Calculations on Ge–H oxidation in GeH(SiH3)F–H (SiGe cluster model) by H2O2(aq) (stepwise oxidative pathway, 1 M etchant, 3 added explicit waters) with r2SCAN-D4/SMD//B3LYP-D4 (remark: this method missed its lab check; in ωB97M-V/SMD it lies below a neighboring minimum, so is no barrier from that side) yield a Gibbs free energy of the first transition state (Ge-O bond formation and 2 H transfers) relative to the separated reactants at 25 °C of 44.0 kJ mol⁻¹.